Task: estimate the HSE06 result for ZnBa2TeO6 (space group R-3m, no. 166).
Answer: net magnetic moment μ 0.00 μ_B/atom

Task: estimate the HSE06 result for ilmenite-type magnesium metastannate.
Answer: enthalpy of formation -2.13 eV atom⁻¹

Q: What does r2SCAN give for Hf3YN4 (space group Cmmm, no. 65)?
A: The area-weighted mean surface energy from the Wulff construction is 1.559 J m-2, the fraction of the Wulff shape covered by the predominant {hkl} family is 60 %, the Wulff shape flatness is 1.02, the crystal elongation from the Wulff construction is 1, the ECS sphericity is 0.82 and the E_form (5 nm NP) is -1.735 eV atom⁻¹.

Q: What does GW (G₀W₀@r2SCAN) give for FeSbSe (space group P2_1/c, no. 14) (start: r²SCAN)?
A: The calculated band gap is 0.82 eV.

Q: What does r2SCAN give for the (001) surface of YCo2B2 (space group I4/mmm)?
A: The r2SCAN-calculated adsorption energy E_ads for H2O is -0.96 eV, the r2SCAN-calculated adsorption energy E_ads for NH3 is -1.00 eV and the ΔE_ad(H2O) − ΔE_ad(NH3) from DFT with r²SCAN is 0.044 eV.

Q: What does r2SCAN+rVV10 give for W4Gd2O15 (space group P2_1/c, no. 14)?
A: The V/N is 15.9 Å³ per atom.

Task: estimate the r2SCAN result for the (0001) facet of CoTa (space group R-3m, no. 166) (remark: on the TaCo side of (0001), with the saddle 0.63 eV below the gas).
Answer: r2SCAN E_act for surface dissociation of H2O (gas-phase initial state) 0.00 eV

Task: estimate the the study of doping limits (r2SCAN, against HSE06's band edges) result for Cd2ZnO3 (space group Imm2).
Answer: upper limit of the Fermi level under n-type doping, measured down from the CBM -2.46 eV, p-type Fermi level limit above E_v 0.43 eV and min(n-type doping limit below CBM, p-type doping limit above VBM) -2.46 eV

Q: What does r2SCAN give for the (114) facet of Pd7Fe (space group I4/mmm, no. 139)?
A: The E_surf is 1.59 J m-2.

Q: What does r2SCAN+rVV10 give for the (100) facet of D0a Pt3Nb?
A: The work function is 5.14 eV.

Task: estimate the r2SCAN result for CsCl-type CdY.
Answer: mean energy for a set of vacant lattice sites 1.50 eV

Q: What does r2SCAN+rVV10 give for AlAc3Se6 (space group Cmc2_1, no. 36)?
A: The K_0 is 50 GPa.

Q: What does the study of a defect (r2SCAN, against HSE06's band edges, with one trapped carrier's self-interaction removed) give for the Zn_Ga defect in ordered Ga0.25Al0.75P (space group P-43m, no. 215)?
A: The ΔH_f of the defect at E_F = E_VBM + E_g/2 in its most favorable growth limit is 0.22 eV.

Task: estimate the r2SCAN+rVV10 result for Si2Te (space group Pmmn, no. 59).
Answer: shear modulus 30 GPa and elastic modulus 72 GPa

Task: estimate the r2SCAN+rVV10 result for Be3SrO4 (space group P-62c, no. 190).
Answer: enthalpy of formation -3.03 eV atom⁻¹

Task: estimate the r2SCAN result for interstitial Zn in ZrCuSiAs-type LaMnAsO (space group P4/nmm).
Answer: E_b of one added Zn atom -3.00 eV, insertion voltage for a single Zn atom -1.50 V, relaxation volume of one Zn interstitial 21.7 Å³ and difference in total cell magnetic moment (with minus without one interstitial Zn atom) 0.00 μB